DFT results

Calculations on the intermediate in the aqueous cleavage of the Si-F bond of Si(SiH3)3-F (a cluster model of silicon after a halogen's etch) by H3PO4 (3 further explicit waters, etchant at 1 mol/L, associative path; at this point: adduct) with B3LYP-D4/C-PCM yield a Si-F distance (bond to the leaving group) of 1.717 Å, a Si-O distance (new bond) of 2.419 Å and an angle between the new bond and the bond to the leaving group of 175 degrees.
With ωB97X-D3(BJ), we obtain for gaseous SiFClBr2 (name: dibromochlorofluorosilane) a Si-F distance of 1.581 Å, a Si-Cl distance of 2.014 Å, a Si-Br distance (center to ligand) of 2.173 Å, a Br-Si-Br angle of 111 degrees, a Br-Si-Cl angle of 110 degrees and a Br-Si-F angle of 108 degrees.
Calculations on gaseous SiF⁺ (singlet, cation of: fluorosilylidyne radical) with ωB97X-D3(BJ) yield a Si-F distance of 1.540 Å.
Calculations on the transition state for MoOF₄ + Si(OH)(OSiH₃)₃ → MoO(OH)F₃ + SiF(OSiH₃)₃ in the gas phase (singlet path; second reactant: a molecular model of a lone silanol; surface modeled: silica) with ωB97X-D3(BJ) yield a Si-F distance (forming bond) of 1.78 Å and a Si-F Mayer bond order (forming bond) of 0.64.
With ωB97X-D3(BJ), we obtain for the post-reaction complex for the gas-phase ligand metathesis SiF₄ + AlH₃ → SiHF₃ + AlH₂F (spin-zero state) a Si-F distance (bond that the reaction breaks) of 2.57 Å, a Si-F Mayer bond order (bond that the reaction breaks) of 0.11, a Al-H distance (bond that the reaction breaks) of 3.52 Å, a Al-H Mayer bond order (bond that the reaction breaks) of 0.00, a Si-H distance (bond that the reaction forms) of 1.45 Å and a Si-H Mayer bond order (bond that the reaction forms) of 0.98.
With ωB97X-D3(BJ), we obtain for gaseous SiF3(NHtBu) (name: (tert-butylamino)trifluorosilane) a Si-F distance (center to ligand) of 1.585 Å, a Si-N distance of 1.672 Å, a smallest F-Si-F angle of 104 degrees, a largest F-Si-F angle of 108 degrees, a smallest F-Si-N angle of 108 degrees and a largest F-Si-N angle of 115 degrees.
Calculations on the complex formed between MoO₂Br₂ and SiF(OSiH₃)₃ prior to their gas-phase reaction to MoO(OSi(OSiH₃)₃)Br₂F (singlet; second reactant: a molecular model of a fluoride; surface modeled: silica) with ωB97X-D3(BJ) yield a Si-F distance (bond that the reaction breaks) of 1.58 Å, a Si-F Mayer bond order (bond that the reaction breaks) of 1.22, a Mo-F distance (bond that the reaction forms) of 3.87 Å, a Mo-F Mayer bond order (bond that the reaction forms) of 0.00, a Si-O distance (bond that the reaction forms) of 2.96 Å and a Si-O Mayer bond order (bond that the reaction forms) of 0.00.
Calculations on gaseous SiF3(dmae) (name: (2-dimethylaminoethoxy)trifluorosilane) with ωB97X-D3(BJ) yield a Si-F distance (center to ligand) of 1.609 Å, a Si-O distance of 1.644 Å, a Si-N distance of 2.193 Å, a smallest F-Si-F angle of 97 degrees, a largest F-Si-F angle of 114 degrees and a smallest F-Si-N angle of 83 degrees.